r2SCAN run on amorphous In-Ga-Zn oxide (In:Ga:Zn = 2:1:3), Zn atom (bonded to 4 O at 1.92 to 2.10 Å), defect-free, quenched sample 7 (remark: such values missed their lab check; a learned potential made the glass) finished: C_Q (e²qQ/h) of ⁶⁷Zn = 29.0 MHz, quadrupolar asymmetry = 0.57
HSE06 on r²SCAN geometries run on a-Ga-Zn-O (cation ratio Ga:Zn = 1:2), Zn atom (bonded to 4 O; 3.74 Å from the defect) at an O vacancy (charge 0; the missing O was bonded to 1 Ga and 2 Zn; nearest metals Ga at 1.5 Å, Zn at 1.5 Å, Zn at 2.1 Å, Ga at 3.2 Å and Zn at 3.4 Å) (remark: such values missed their lab check; a learned potential made the glass) finished: C_Q (e²qQ/h) of ⁶⁷Zn = 29.1 MHz
HSE06 on r²SCAN geometries run on amorphous In-Zn oxide (In:Zn = 1:3), Zn atom (bonded to 4 O; 3.88 Å from the defect) at an O vacancy holding one H (charge +1; as H on metal; the missing O was bonded to 3 In and 1 Zn; nearest metals In at 2.0 Å, In at 2.3 Å, Zn at 2.6 Å, In at 2.7 Å and In at 3.6 Å) (remark: such values missed their lab check; a learned potential made the glass; the sign means little, as η is near 1) finished: C_Q (e²qQ/h) of ⁶⁷Zn = 23.3 MHz
LAK on r²SCAN geometries run on amorphous Ga-Zn oxide (Ga:Zn = 1:1), Zn atom (bonded to 4 O; 3.24 Å from the defect) at an O vacancy holding one H (charge -1; as H on metal; the missing O was bonded to 2 Ga and 2 Zn; nearest metals Ga at 1.7 Å, Zn at 2.1 Å, Ga at 2.3 Å, Zn at 2.4 Å and Zn at 2.8 Å) (remark: such values missed their lab check; a learned potential made the glass; it may ionize in a larger cell; metals trap two of the electrons; the sign means little, as η is near 1) finished: C_Q (e²qQ/h) of ⁶⁷Zn = -11.6 MHz